With r2SCAN + Landauer transport, we obtain for the symmetric Σ17 (530)[001] tilt boundary in bcc W with N atoms at the interface (interstitial, 3.42 solute atoms per nm²) (remark: this method missed its lab check on pure metals' clean boundaries; the solute changed the boundary's structure; the functionals differ widely on the added resistance; may not be converged) an impurity-induced excess boundary resistance (resistance × area) of -0.020 fΩ m², an AR of 1.52 fΩ m², a 1 − T̄ (T̄ = mean electron transmission probability) of 56.2 % and a Landauer conductance per unit cross-sectional area of 0.3686 ×10¹⁵ S/m².
With PBEsol + Landauer transport, we obtain for (111)-twinned MnP-type NiSi with Si replaced by B at the twin boundary (0.88 solute atoms per nm²) (remark: the same calculation in r2SCAN missed its lab check on pure metals' clean boundaries; may not be converged) an impurity-induced excess boundary resistance (resistance × area) of 0.020 fΩ m², an AR of 1.49 fΩ m², a 1 − T̄ (T̄ = mean electron transmission probability) of 48.1 % and a Landauer conductance per unit cross-sectional area of 0.3222 ×10¹⁵ S/m².